The band of the symmetric C-H stretch of CH3 bonded to Si (3 modes per cell) at the reacting site before the step O-SiMe3* + GaMe3 → O-GaMe2* + SiMe4 (earlier: SiMe3(NMe2) binds at O-H and loses NMe2 as HNMe2) on hydroxylated α-cristobalite SiO<sub>2</sub>(101) (single silanols, 4.9 OH/nm²) (1.6 nm² supercell) was studied in PBEsol (remark: not checked against measurements; rough, from few k-points), where its infrared intensity (per cell, summed over both in-plane directions) equals 6.9 km/mol. The band of the C-H stretch of CH2 bonded to C and N (the highest in wavenumber of 4 such; one mode per cell) at the reacting site after the step Si-H* + Hf(NEt2)4 → Si-Hf(NEt2)3* + HNEt2 on Si(100)-(2×1), with one H on each dimer atom (1.2 nm² cell) was studied in rev-vdW-DF2 (remark: not checked against measurements; the product may have lower forms), where its infrared intensity (per cell, field normal to the surface) equals 1.8 km/mol.